Simulation summary

Compound & System & Functional & Remark & Core-level Cl 2p3/2 binding energy (from the vacuum level of the adsorbate-free surface, calibrated to one measured line) [eV] \\
\hline
amorphous SiO$_2$ bearing 4.1 OH groups per square nanometer & Cl atom (in Cl3Hf; bonded to Hf; one of 3 alike) of the adsorbed product of the step O-H* + HfCl4 → O-HfCl3* + HCl, coverage 0.69 per nm² & r²SCAN ΔSCF on r²SCAN+rVV10 geometries & its lab check passed, but had no case like this; one small patch, and a learned potential made the glass; the surface is metastable, as it has a lower form; the product may have lower forms & 204.91 \\